When As on Ga's site near the interface of Al2O3 on In0.5Ga0.5As(110) (0.9 Å into the In0.5Ga0.5As from interface 2, the lower (110) face of In0.5Ga0.5As against Al2O3, at a site bonded to 3 As + 1 O) is calculated with HSE06 (remark: one site in one model), the integrated spin density in charge state 0 is 0.00 μ_B, the d(As–As), shortest bond of the As atom, q = 0 is 2.449 angstrom and the IAO charge of the As atom, charge state 0 is 0.18 e.